Crystal, Space group, System, Method, Remark, Hall carrier concentration n_H at 295 K (from the magnitude of the mean R_H) [×10²² cm⁻³], Hall mobility per nm of mean free path at 295 K [cm²/Vs]
HfSb2, P4/nmm, r2SCAN structure, LAK + Boltzmann transport with a constant mean free path, the same calculation in r2SCAN missed its lab check; may not be converged; so anisotropic that a polycrystal's value can lie far from the mean, 1.60, 2.03